DFT results

We ran r2SCAN+rVV10 on rev-vdW-DF2 geometries on an ordered monolayer of the thiol C12H23F3S (R-SH → RS* + ½ H2, R = 12,12,12-trifluorododecyl) on (110) face of bare tantalum (surface density 3.26 molecules per nm², 1 in each cell) (remark: this kind of calculation missed its lab check; such changes were mostly too negative) and found that its WF shift vs. uncoated substrate is -1.44 eV.